Computed values

formula  system  theory  remark  vertical level above valence band of amorphous InGaZnO4 (charge +3 to +2) [eV]  relaxation energy after the vertical transition (charge +3 to +2) [eV]  mass-weighted displacement ΔQ between the charge states (+3/+2) [amu^½ Å]
N_O near the a-Al$_{2}$O$_{3}$/a-InGaZnO$_{4}$ interface  2.6 Å into the amorphous Al2O3 from interface 2, at a site bonded to 2 Al  hybrid DFT (HSE06)  one site in one model; a metastable level; the glass itself may hold the carrier; not converged with the cell's size; its depth differs with its charge; this method missed its lab check; includes rebonding  3.17  2.65  8.9